DFT-PBEsol predicts that MgTiFe4 (space group #216) (remark: doubtful) has a frequency of the lowest Γ-point optical mode (negative values denote imaginary frequencies) of 197.8 cm^-1.

DFT-PBEsol predicts that AgZn2GaTe4 (space group #121) has an enthalpy of formation of -0.31 eV per atom.